Computed values

* C11H10AgF3N6O3S (space group No. 2): r2SCAN+rVV10 formation energy -0.3 eV atom⁻¹